1. SiO2 (amorphous), reaction Si-O + NH3 → Si-NH2 + H-O of one molecule with one Si-O bond, lowest of all such bonds tested: rev-vdW-DF2 on r²SCAN+rVV10 geometries (remark: barely checked against measurements; a learned potential made the glass; probably about 0.2 eV too low, to judge by coupled cluster on molecules) transition-state energy (relative to the free gas and the empty glass) 0.31 eV